Calculations on BaSrInSbO₆ (No. 216) with r2SCAN meta-GGA yield a magnetic moment of 0.0 μB per atom.
Calculations on Mg₂Cr₃TiS₈ (No. 166) with r2SCAN meta-GGA yield a maximum atomic magnetic moment μ_max of 2.83 μ_B, a magnetization of 0.43 T and a magnetic energy difference ΔE = E_other − E_FM (lowest-energy other order) of 9 meV per magnetic atom.
With r2SCAN+U, we obtain for cubic double perovskite Ba₂MgWO₆ a computed E_g^dir of 3.48 eV.
Calculations on NbNiAs₂ (No. 62) with PBEsol+DMFT at 600 K with a fixed double counting, paramagnetic yield a gap in the paramagnetic DMFT spectral function of 0.0 eV, a DMFT mass renormalization of 1.15, a Sommerfeld constant per formula unit calculated within DMFT of 4.0 mJ/(mol K²), a largest DMFT instantaneous local moment m_inst along the spin quantisation axis of 1.72 μ_B and a DMFT long-time local moment along one axis in the paramagnetic state, maximum over sites of 0.04 μ_B.